| Compound | Case | Method | Remark | Result |
|---|---|---|---|---|
| amorphous gallium zinc oxide with an atomic Ga:Zn ratio of 1:5 | Ga atom (with a share of the trapped electrons; neighbours O at 1.86, 1.90 and 1.91 Å; nearest metal Zn at 2.40 Å; 1.45 Å from the defect) at an O vacancy (charge 0; the missing O was bonded to 1 Ga and 3 Zn; nearest metals Ga at 1.4 Å, Zn at 1.7 Å, Zn at 2.0 Å, Zn at 2.3 Å and Zn at 3.4 Å) | LAK on r2SCAN geometries | such values missed their lab check; a learned potential made the glass | C_Q(⁷¹Ga) -14.6 MHz; asymmetry η_Q of the quadrupole coupling tensor 0.14 |
| hexagonal boron nitride | pair made of O on the N site and C on the N site, at the measured lattice, charge +1, spin 1/2, about Cs symmetry, nucleus: N with 3 B at 1.43 to 1.46 Å, 2.53 Å from the atom with the most spin | HSE06 hybrid DFT | - | smallest-magnitude principal value of the ¹⁴N hyperfine tensor -0.38 MHz; ¹⁴N principal hyperfine coupling constant (middle by magnitude) -0.92 MHz; largest-magnitude principal value of the ¹⁴N hyperfine tensor 3.64 MHz; core polarisation term of the ¹⁴N isotropic HFCC -1.49 MHz |
| amorphous indium gallium zinc oxide with an atomic ratio of In:Ga:Zn = 1:1:4 | In atom (bonded to 5 O; 3.78 Å from the defect) at an O vacancy holding one H (charge -1; as H on metal; the missing O was bonded to 1 In and 3 Zn; nearest metals Zn at 1.7 Å, Zn at 1.9 Å, Zn at 2.0 Å, In at 2.4 Å and Zn at 3.6 Å) | r2SCAN meta-GGA | not checked against measurements; a learned potential made the glass; it may ionize in a larger cell; metals trap two of the electrons, and in HSE06 such forms are almost never as stable as charge +1; includes a lasting rearrangement of the glass; without the cell's charged background, about 0.2 eV higher per unit of positive charge; with the core hole its sign may differ | initial-state In 1s core-level shift (CLS) from the mean In binding energy in the defect-free film 0.19 eV; ΔE_B(In 1s, initial state) with respect to the same site in the defect-free cell 0.06 eV |
| N diffusion along the Σ5(210)[001] STGB in fcc Ir | - | RPBE | the same calculation in r2SCAN missed its lab check | energy of N in the substitutional position above its ground-state configuration there 0.35 eV; relative energy of interstitial N, referenced to the most stable N state there 0.00 eV |
| SiH3CH3* → SiH2CH3* + H* step on a CoSi(100) slab with Co/Si termination and 3.2 Me-amd per nm² already adsorbed | 1.56 nm² cell, Me-amd: N,N'-dimethylacetamidinate | rev-vdW-DF2 | not checked against measurements; it may split as it lands; the layer rearranges into a lower form than its reference; the layer has a lower arrangement that the search missed | energy of reaction with all species adsorbed separately -0.13 eV |
| gallium(III) nitride | pair made of Fe on the Ga site and Al on the Ga site, total magnetic moment 5 μB for q = 0 and 4 μB for q = -1 | HISS | such values missed their lab check | photon energy of vertical emission on electron capture at charge 0, if radiative 0.70 eV; vertical optical ionization energy, electron to the conduction band, initial charge state -1 1.96 eV; vertical emission energy for radiative hole capture at charge state -1 2.10 eV; vertical photoionization energy for hole emission from charge state 0 3.36 eV |
| polar orthorhombic (Pca21) HfO2 with Ce on 12.5% of the cation sites | (111) layer under equibiaxial strain of -2%, one Hf28Ce4O64 special quasi-random cell, domain-wall-free switching with interchange of spacer and polar sublayers | r2SCAN meta-GGA | not checked against measurements | ΔE_sw (switching barrier) 39.2 meV per formula unit; energy difference between the reversed and initial states at fixed dopant positions 7.3 meV per formula unit; P_sp (half the switching charge along c) 48.9 μC/cm² |
| polar Pca2₁ HfO2 with anion-site C at 1.56% and charge-compensating O vacancies at 1.56% of the O sites | polarization flipped uniformly in a stress-free Hf32CO62 cell, Pbcm route with oxygen moving to the other side of the cation planes | r2SCAN+rVV10 | not checked against measurements | ΔE_sw (switching barrier) 189.6 meV per formula unit; energy difference between the reversed and initial states at fixed dopant positions 0.1 meV per formula unit; P_sp (half the switching charge along c) 74.1 μC/cm² |